Simulation summary

compound; case; theory; remark; initial-state O 1s core-level binding energy shift relative to the O average in the defect-free film [eV]; change in the atom's initial-state O 1s binding energy on introducing the defect [eV]
melt-quenched amorphous InGaZnO4 (quench rate 3 K/ps); "O atom (bonded to 1 Ga and 2 Zn; 2.67 Å from the defect) at interstitial H (charge -1; as H on metal; nearest metals Zn at 1.8 Å, In at 1.9 Å, Zn at 2.5 Å, In at 3.4 Å and Zn at 3.5 Å)"; r²SCAN; "not checked against measurements; a learned potential made the glass; usually not the lowest form at this charge; includes a lasting rearrangement of the glass; without the cell's charged background, about 0.2 eV higher per unit of positive charge; with the core hole its sign may differ"; 0.14; 0.01